{"formula": "tetragonal K₂NiF₄ (dipotassium nickel tetrafluoride)", "sg": "I4/mmm, tetragonal", "case": "(001)-oriented surface, t_film = 13.0 Å", "xc": "sX-LDA", "remark": "not the ground state", "ionization potential [eV]": 7.90}
{"formula": "monoclinic Br₂NbS₂", "sg": "C2/m, monoclinic", "case": "free-standing 2D crystal, thickness 1 layer", "xc": "rVV10", "ionization potential [eV]": 5.74}
{"formula": "orthorhombic N₆Sr", "sg": "Fddd, orthorhombic", "case": "(010)-oriented surface, t_film = 8.6 Å", "xc": "r2SCAN meta-GGA", "ionization potential [eV]": 5.75}
{"formula": "SnGe3", "sg": "Cmcm", "case": "(001) surface, 8.3 Å film, hydrogen-capped", "xc": "r2SCAN meta-GGA", "ionization potential [eV]": 4.58}
{"formula": "In4GaAs3Sb2", "sg": "R3m", "case": "(11-20) surface, 6.6 Å film", "xc": "r2SCAN meta-GGA", "ionization potential [eV]": 5.01}
{"formula": "rhombohedral BSe (boron monoselenide)", "sg": "R3m, rhombohedral", "case": "free-standing 2D crystal, 4-layer slab", "xc": "PBEsol+D3(BJ)", "ionization potential [eV]": 4.83}
{"formula": "rhombohedral AlAsSeZn", "sg": "R3m, rhombohedral", "case": "(112̄0)-oriented surface, t_film = 8.0 Å", "xc": "LAK", "ionization potential [eV]": 5.92}
{"formula": "ZnTe", "sg": "R-3m", "case": "sheet, 2 layers", "xc": "r²SCAN+D3(BJ)", "ionization potential [eV]": 5.26, "observed": "ZnTe (cubic): ionisation energy 5.76 eV (298 K, photoelectric threshold)"}
{"formula": "Pb2Sn4S3Se3", "sg": "P-3m1", "case": "(10-10) surface, 10.8 Å film", "xc": "r²SCAN+rVV10", "ionization potential [eV]": 4.71}
{"formula": "cubic AuSbSr₂", "sg": "Fm3̄m, cubic", "case": "(110)-oriented surface, t_film = 8.2 Å", "xc": "r2SCAN meta-GGA", "ionization potential [eV]": 3.23}
{"formula": "orthorhombic CoPTe", "sg": "Pca2₁, orthorhombic", "case": "(010)-oriented surface, t_film = 11.6 Å", "xc": "DFT (PBEsol)", "remark": "doubtful: the k-points may have missed a band edge, or a crossing of bands", "ionization potential [eV]": 4.84}
{"formula": "corundum-type In2O3", "sg": "R-3c", "case": "(11-20) surface, 11.0 Å film", "xc": "DFT-LDA", "ionization potential [eV]": 6.92, "observed": "In2O3 (Ia-3): ionisation energy 8.15 eV"}
{"formula": "rhombohedral SrUO₄ (strontium monouranate)", "sg": "R3̄m, rhombohedral", "case": "(112̄0)-oriented surface, t_film = 7.8 Å", "xc": "HISS", "ionization potential [eV]": 6.12}
{"formula": "monoclinic I₃InMn", "sg": "C2/m, monoclinic", "case": "(110)-oriented surface, t_film = 8.5 Å", "xc": "optB88-vdW", "remark": "not the ground state", "ionization potential [eV]": 5.66}
{"formula": "tetragonal KBH₄ (potassium tetrahydridoborate)", "sg": "P4₂/nmc, tetragonal", "case": "(001)-oriented surface, t_film = 13.0 Å", "xc": "DFT-LDA", "ionization potential [eV]": 6.68}
{"formula": "monoclinic Mo₂SSe₂Te", "sg": "Cm, monoclinic", "case": "free-standing 2D crystal, thickness 1 layer", "xc": "r²SCAN+D3(BJ)", "remark": "doubtful", "ionization potential [eV]": 5.11}
{"formula": "rhombohedral AsCdGaS", "sg": "R3m, rhombohedral", "case": "(112̄0)-oriented surface, t_film = 8.1 Å", "xc": "HSE06 hybrid DFT", "ionization potential [eV]": 5.98}
{"formula": "monoclinic BBiCaS₄", "sg": "C2/m, monoclinic", "case": "free-standing 2D crystal, 2-layer slab", "xc": "rVV10", "ionization potential [eV]": 5.97}
{"formula": "cubic CoH₆KRb₂", "sg": "Fm3̄m, cubic", "case": "(110)-oriented surface, t_film = 8.8 Å", "xc": "r²SCAN+rVV10", "ionization potential [eV]": 2.99}
{"formula": "monoclinic Pb₂SeTe", "sg": "P2/m, monoclinic", "case": "(110)-oriented surface, t_film = 11.5 Å", "xc": "DFT (PBEsol)", "ionization potential [eV]": 4.67}
{"formula": "triclinic CrN₃Sr₂", "sg": "P1̄, triclinic", "case": "(001)-oriented surface, t_film = 6.0 Å", "xc": "HSE06 hybrid DFT", "ionization potential [eV]": 3.89}
{"formula": "tetragonal GeSiSn₂", "sg": "I4̄2d, tetragonal", "case": "(110)-oriented surface, d_slab = 4.3 Å, hydrogen termination", "xc": "rev-vdW-DF2", "ionization potential [eV]": 5.04}
{"formula": "monoclinic Bi₂I₂SSe", "sg": "Pm, monoclinic", "case": "free-standing 2D crystal, thickness 1 layer", "xc": "HSEsol", "remark": "doubtful", "ionization potential [eV]": 6.63}
{"formula": "monoclinic GeSe₃Sn", "sg": "P2₁/c, monoclinic", "case": "free-standing 2D crystal, 2-layer slab", "xc": "r²SCAN+rVV10", "ionization potential [eV]": 5.36}
{"formula": "monoclinic GdS₂ (gadolinium disulfide)", "sg": "P2₁/c, monoclinic", "case": "(001)-oriented surface, t_film = 3.9 Å", "xc": "HSE06 hybrid DFT", "ionization potential [eV]": 6.76}
{"formula": "rhombohedral GeI₂La₂", "sg": "R3̄m, rhombohedral", "case": "free-standing 2D crystal, thickness 1 layer", "xc": "DFT-LDA", "ionization potential [eV]": 5.07}
{"formula": "GeO₆Pd₂", "case": "Va_O⁰ center (next to 2 Ge and 1 Pd) in a sheet, 27-site supercell", "xc": "LAK", "remark": "doubtful", "ionization potential [eV]": 6.97}
{"formula": "monoclinic Cu₂HgS₃SeSi", "sg": "Cm, monoclinic", "case": "(010)-oriented surface, t_film = 3.9 Å", "xc": "DFT (PBEsol)", "ionization potential [eV]": 5.72}
{"formula": "orthorhombic AgSbS₂ (silver antimony disulfide)", "sg": "Pnma, orthorhombic", "case": "(100)-oriented surface, t_film = 12.3 Å", "xc": "r2SCAN meta-GGA", "ionization potential [eV]": 5.68}
{"formula": "InGaSeTe", "sg": "P63mc", "case": "sheet, 2 layers", "xc": "rVV10", "remark": "doubtful", "ionization potential [eV]": 5.74}
{"formula": "rhombohedral Cd₂Pb₂Se₅Sn", "sg": "R3̄m, rhombohedral", "case": "(112̄0)-oriented surface, t_film = 6.3 Å", "xc": "r2SCAN meta-GGA", "ionization potential [eV]": 4.48}
{"formula": "Al2AsBi", "sg": "I-42d", "case": "(110) surface, 10.6 Å film", "xc": "DFT-LDA", "ionization potential [eV]": 4.98}